DFT results

Task: estimate the DD-PBE0 on HSE06 geometries result for a Sr_{Al} center in AlN (aluminium nitride) (charge +2, spin 3/2, about Cs symmetry, nucleus: Al with 4 N at 1.85 to 1.94 Å, 1.94 Å from the atom with the most spin, mean of 2 alike) (remark: the ground state is unsure).
Answer: ²⁷Al nuclear quadrupole coupling constant (NQCC) 9.74 MHz and N↑ − N↓ in the atom's Voronoi cell -0.001 electrons

Task: estimate the DD-PBE0 on HSE06 geometries result for Hf on Al's site next to a vacancy of Al in theta-Al2O3 in C2/m (charge 0, spin 1, on the Al site with 4 O at a mean 1.77 Å and the Al site with 4 O at a mean 1.77 Å, about Cs symmetry, nucleus: Al with 4 O at 1.74 to 1.79 Å, 1.79 Å from the atom with the most spin, mean of 2 alike) (remark: the ground state is unsure).
Answer: ²⁷Al nuclear quadrupole coupling constant (NQCC) -7.15 MHz and N↑ − N↓ in the atom's Voronoi cell -0.002 electrons